Computed values

Formula	Case	Method	Remark	Core-level Br 3d5/2 binding-energy shift (relative to Br bonded to H in gaseous HBr) [eV]
bare GaN(10-10) surface	Br atom (bonded to H, and to Ga of the surface) of intact adsorbed HBr, adsorbed at a surface density of 1.01 × 10¹⁴ per cm²	HSE06 ΔSCF on r2SCAN+rVV10 geometries	not checked against measurements; at best metastable, as a reacted form is lower	-0.71